Crystal; Symmetry; System; Theory; Remark; Result
the reaction Hf(cyclo[CCHCHCHCH])Cl* → Hf(cyclo[CCHCHCHCH])* + Cl* on Hf/N-terminated HfN(100); -; -; harmonic transition-state theory on rev-vdW-DF2; this method missed its lab check on barriers; "log10 of the forward rate constant in s⁻¹ (200 °C) -0.1; log10 of the forward rate constant in s⁻¹ (300 °C) 2.2; log10 of the forward rate constant in s⁻¹ (400 °C) 3.8; log10 of the backward rate constant in s⁻¹ (300 °C, per site at unit coverages) 9.9"
gas-phase formation of V(CH3O)Cl3 and HCl from VCl4 and CH3OH by protonolysis; -; -; ωB97X-D3(BJ); -; "reaction entropy at 298 K and 1 bar 2.0 J/(mol K); zero-point contribution to the reaction enthalpy -10.3 kJ/mol"
Mo-doped ZnO (P63mc, 1.39% of Zn sites substituted, 5.9×10²⁰ cm⁻³); -; periodic array of neutral dopants, at the undoped r2SCAN lattice, site symmetry 3m, no spin-orbit coupling; DFT-r2SCAN; not checked against measurements; "band velocity relative to the undoped band's (corrected for the array's band folding, at the Fermi surface) 0.98; spectral weight kept by the unfolded band (at the Fermi surface) 97 %; share of the band on Mo (at the Fermi surface) 0.8 %; share of the band on the replaced atom before doping (at the Fermi surface) 0.6 %"
F-doped amorphous In-Ga-O (one F_O, In:Ga = 3:1); -; at an O site originally bonded to Ga at 1.93 Å, Ga at 1.93 Å, In at 2.13 Å; DD-PBE0; "a learned potential made the glass; not checked against measurements; one site in one model"; Fermi level, counted upwards from the conduction band minimum, at which the ion takes two electrons and parts into a neutral O vacancy and a distant ion (charge +1) 0.48 eV
Si(100)-(2×1), with one NH2 and one H on each dimer, and every NH2 on the same side of the row; -; "band of the scissor of CH2 bonded to C and N (mixed with the antisymmetric deformation of CH3 bonded to C; 2 modes per cell) at the reacting site after the step N-H* + Hf(NEtMe)4 → N-Hf(NEtMe)3* + HNEtMe, 1.2 nm² cell"; DFT-PBEsol; the product may have lower forms; harmonic wavenumber (intensity-weighted mean) 1393 cm-1
Si dangling bond (backed by two C and one N) with an added S near the nitrided SiO2/4H-SiC(11-20) interface; -; 0.7 Å into the 4H-SiC from interface 2; DFT-HSE06; "one site in one model; a lower structure may be missing; this method missed its lab check"; transition level above valence band of 4H-SiC (0/-1) 1.46 eV
O vacancy with added N near the amorphous Al2O3/amorphous InGa3Zn2O8 interface; -; 2.6 Å into the amorphous InGa3Zn2O8 from interface 1; DFT-HSE06; "one site in one model; includes a wider rearrangement of the stack; a lower structure may be missing; its depth differs with its charge; not checked against measurements"; "binding energy (positive if bound) relative to a free N atom (charge +2 before and after) 2.67 eV; binding energy (positive if bound) relative to a free N atom (Fermi level at the VBM of amorphous InGa3Zn2O8) 2.67 eV"
isolated slab with 6 metal-atom layers built from bulk P21/c ZrO2 in the (111) orientation; -; bare, doped with 2 N for O and 1 O vacancy per 49 Å² cell, dopants in the second cation layer; one-shot HSE06 on r2SCAN+rVV10 orbitals and geometries; "not checked against measurements; includes a lasting rearrangement of the host; includes a move of the O vacancy to the surface; the k-mesh can miss a band edge"; "ionisation energy (face near the dopants) 6.87 eV; ionisation energy (far face) 7.55 eV; electron affinity (face near the dopants) 2.04 eV; electron affinity (far face) 2.73 eV; computed band gap (counting any surface states) 4.82 eV"
reactant complex of the gas-phase oxidative addition MoCp(CO)(NO) + HBr → MoHCpBr(CO)(NO); -; singlet; ωB97X-D3(BJ); -; total Hirshfeld charge on the first reactant's atoms -0.19 e
ZB InP; -; manganese at the indium position, charge -1, spin 5/2, about Td symmetry, nucleus: P with 1 Mn at 2.48 Å and 3 In at 2.54 Å, 2.48 Å from the atom with the most spin, mean of 4 alike; DD-PBE0 on HSE06 geometries; -; net spin on the atom (in its Voronoi cell) 0.030 electrons
wurtzite GaN; -; phosphorus at the nitrogen position next to the gallium vacancy, net spin 0 μB at charge -1 and 1 μB at charge -2; HISS; the same atoms are lower as another defect; "mass-weighted displacement ΔQ between the charge states (-1/-2) 4.48 amu^½ Å; largest displacement of an atom between the charge states (-1/-2) 0.57 Å"
solid Ag(C8H23Si3)(C11H20N2) (C8H23Si3 has SMILES CC[Si-]([Si](C)(C)C)[Si](C)(C)C, C11H20N2 has SMILES CC(C)(C)n1[c-][n+](C(C)(C)C)cc1); -; molecular crystal, space group P-1, 2 formula units per primitive cell; r2SCAN+rVV10//rev-vdW-DF2; "the same calculation in rev-vdW-DF2 missed its lab check on differences between like compounds; melting and decomposition are ignored; a very soft mode may overstate the entropy and pressure"; "log10 of the vapor pressure in Pa (150 °C) 0.5; log10 of the vapor pressure in Pa (200 °C) 2.5; log10 of the vapor pressure in Pa (250 °C) 4.1"
(01-12) face of α-AlF3 after addition of one AlF3 formula unit; -; "ligand transfer F* + TiCl4 → Cl* + TiFCl3, which hands Cl to the added Al atom (originally bonded to 5 F; already with 2 Cl in place of as many F), 1.92 nm² cell"; rev-vdW-DF2//r2SCAN+rVV10; "not checked against measurements; other bonds change too; the product has a lower form"; "reaction energy (from the separated reactants to the separated products) 0.79 eV; desorption energy of the gaseous product 1.76 eV"
gaseous Mg(OH)(OtBu); -; name: (tert-butoxo)(hydroxo)magnesium; G0W0@ωB97X-D3(BJ)//ωB97X-D3(BJ); not checked against measurements; "binding energy of occupied level 8 (counted from the highest, with levels of like energy grouped) 15.7 eV; binding energy of occupied level 9 (counted from the highest, with levels of like energy grouped) 16.1 eV; binding energy of occupied level 10 (counted from the highest, with levels of like energy grouped) 18.1 eV; binding energy of occupied level 11 (counted from the highest, with levels of like energy grouped) 22.1 eV; binding energy of occupied level 12 (counted from the highest, with levels of like energy grouped) 24.3 eV; binding energy of occupied level 13 (counted from the highest, with levels of like energy grouped) 29.3 eV"
the reaction WCl5(g) + 5/6 (CH3)3CNH2(g) → W(s) + 5/6 CH3CCH(g) + 5/6 HCN(g) + 5 HCl(g); -; -; RPBE//rev-vdW-DF2; this method missed its lab check, putting depositions too far uphill; "electronic reaction energy 4.57 eV; reaction free energy with each gas at 1 bar (200 °C) 0.66 eV; reaction free energy with each gas at 1 bar (300 °C) -0.02 eV; reaction free energy with each gas at 1 bar (400 °C) -0.70 eV"
glassy Nb2O5; -; reaction Nb-O + HF → Nb-F + H-O of one molecule with one Nb-O bond, at one 1.83 Å bond picked as typical, with the attacked Nb bonded to 5 O, and the leaving O to 2 Nb at an angle of 136° to the bond; r2SCAN+rVV10; "a learned potential made the glass; other bonds change too; the attacked bond doesn't fully break"; zero-point correction to the reaction energy (from the free gas and the empty glass) 0.11 eV
GaSb-I; -; iron interstitial defect, with the pure elements as reservoirs; r2SCAN+rVV10 with HSE06 band edges; "an unsure finite-size correction; a lower state may be missing; not checked against measurements"; "formation energy with Fermi level in mid gap 2.22 eV; most stable charge with Fermi level in mid gap 1 e"
hexagonal La2O3; P-3m1, no. 164; cobalt at the lanthanum position, net spin 3 μB at charge -1 and 2 μB at charge -2, in a metastable form at charge -2; DFT-r2SCAN; "it has rearranged away from the named sites; one vibration describes it poorly; the host also self-traps holes; such values missed their lab check"; emission width at 0 K (hole capture at charge -2) 0.38 eV
MoC; P-6m2, no. 187; one F atom captured by the Mo monovacancy, F next to 5 Mo and 4 C, host C displaced off the lattice sites; DFT-r2SCAN; -; "shortest F-Mo distance 2.23 Å; shortest F-C distance 2.82 Å; distance of F from the nearest ideal C site (a vacated one) 0.06 Å; distance of F from the nearest vacated Mo site 2.1 Å"
N:HfO2 (antipolar Pbca, N on 3.12% of anion sites, compensating V_O on 1.56% of O sites); -; clamped to the polar phase's (001) plane at -2% biaxial strain, in its own lowest orientation, Hf32O61N2 cell; DFT-PBEsol; not checked against measurements; energy relative to the polar Pca21 film -45.4 meV per formula unit
ordered In0.75Al0.25As; P-43m, no. 215; palladium interstitial defect, an ordered alloy; DFT-HSE06; -; "distance from the Pd atom to its nearest neighbour, As (charge +1) 2.46 Å; distance from the Pd atom to its nearest neighbour, Al (charge 0) 2.50 Å"
hydroxylated wurtzite ZnO(0001), with 5.6 bridging OH per nm²; -; ordered monolayer of the silanetriol C18H40O3Si (O-H* + R-Si(OH)3 → O-Si(OH)2R* + H2O, R = octadecyl), 3.7 molecules per nm², 2 per cell; rev-vdW-DF2; "this kind of calculation missed its lab check; the polar slab has an unscreened field; such changes were mostly too negative; the silanes aren't cross-linked; protons moved, so the layer isn't quite the equation's product; includes a rearrangement of the surface"; change in work function on coating (the step in the vacuum level, with no band bending) 2.08 eV
amorphous In-Ga-Zn-O (In:Ga:Zn = 3:2:1); -; O atom (bonded to 3 In and 1 Ga at 1.98 to 2.32 Å), defect-free, quenched sample 7; r2SCAN with semicore states; "such values missed their lab check; a learned potential made the glass; the sign means little, as η is near 1"; quadrupole coupling C_Q of ¹⁷O -2.49 MHz
second transition state in the aqueous cleavage of the Si-O bond of SiF3-OSi(NH2)3 (a cluster model of silicon oxynitride) by H3PO4; -; "3 further explicit waters, etchant at 1 mol/L, associative path; at this point: Si-O forms"; B3LYP-D4/C-PCM; -; "Si-O distance (bond to the leaving group) 1.677 Å; magnitude of the imaginary frequency 88 cm-1; Si-O distance (forming bond) 2.942 Å; angle between the forming bond and the bond to the leaving group 180 degrees"
reaction RhCp(CO)2* + O* → RhCp(CO)* + CO2* on Rh(211) precovered with 7.9 O per nm²; -; 1.78 nm² cell; r2SCAN+rVV10//rev-vdW-DF2; "the same calculation in rev-vdW-DF2 missed its lab check on clean surfaces' barriers; the layer rearranges into a higher form than its reference, and a lower one may exist; the clean surface's value is doubtful; the barrier may be too low, as DFT didn't follow the whole path; the clean surface was searched harder than the layer; the slab's lower magnetic state isn't used; the clean surface's cell may differ in width"; energy of the transition state less that on the clean surface, both relative to the gas 3.62 eV
a single Ge adatom on monolayer MoTe2; -; -; HSE06//r2SCAN+rVV10; "the same calculation in r2SCAN+rVV10 missed its lab check on barriers; functionals disagree on its spin"; hopping diffusion barrier in the easiest direction 0.109 eV
monoclinic P21/c ZrO2 co-doped with Sr (6.25%) and Nb (12.5%) on the cation sublattice; -; stress-free, one quasi-random Zr26Nb4Sr2O64 cell; r2SCAN+rVV10; -; "effective coordination number of O 3.3; mean bond length of O 2.129 Å"
amorphous ternary oxide containing gallium and zinc in a mole ratio of 5 to 1; -; "O atom (bonded to 1 Ga and 2 Zn; 3.56 Å from the defect) at an O vacancy holding one H (charge +1; as H on metal; the missing O was bonded to 3 Ga; nearest metals Ga at 1.8 Å, Ga at 2.3 Å, Ga at 3.1 Å, Zn at 3.1 Å and Ga at 3.5 Å)"; HSE06 on r2SCAN geometries; "such values missed their lab check; a learned potential made the glass; the sign means little, as η is near 1"; quadrupole coupling C_Q of ¹⁷O 5.22 MHz
clean AlN(10-10) surface; -; recoil ejection of Al from the surface, kick 50° from the outward normal at a random open azimuth to the Al atom, which has 3 Al-N bonds to the surface and lies 0.21 Å below the highest atom, 0.93 nm² cell at 0 K; r2SCAN molecular dynamics; "not checked against measurements; it probably has to squeeze past another atom; a weaker kick sends it skimming sideways, and might free it in the end; from the kinematics of one elastic head-on hit from behind, so not a sputtering threshold"; "minimum He ion energy to give the threshold recoil 49.3 eV; minimum Ne ion energy to give the threshold recoil 22.6 eV; minimum Ar ion energy to give the threshold recoil 23.0 eV; minimum Kr ion energy to give the threshold recoil 30.1 eV; minimum Xe ion energy to give the threshold recoil 39.2 eV; minimum electron energy to give the threshold recoil 224 keV"
the gas-phase silylation Sc(N(CH3)2)3 + Si2H6 → Sc(N(CH3)2)2(SiH3) + SiH3N(CH3)2; -; -; ωB97X-D3(BJ); -; "Sc-Si distance (new bond in the first product) 2.76 Å; Sc-Si Mayer bond order (new bond in the first product) 0.84; Hirshfeld charge on the Sc in the first product 0.63 e; Si-N distance (new bond in the second product) 1.72 Å; Si-N Mayer bond order (new bond in the second product) 1.11; Hirshfeld charge on the Si in the second product 0.34 e"
the reaction SiH2(CH3)2* → SiH(CH3)2* + H* on Ni(111); -; -; r2SCAN+rVV10//rev-vdW-DF2; "the same calculation in rev-vdW-DF2 missed its lab check; it probably has a faster way to split; no saddle was found on the path"; "energy of the proposed path's top above the adsorbed reactant 0.00 eV; energy of the proposed path's top relative to the gas-phase reactant -0.38 eV"
product complex of the gas-phase protolysis MoHCp(CO)3 + N2H4 → MoH(NH2NH)(CO)3 + CpH; -; singlet; ωB97M-V//ωB97X-D3(BJ); not checked against measurements; enthalpy at 298 K relative to the separated reactants 109.6 kJ/mol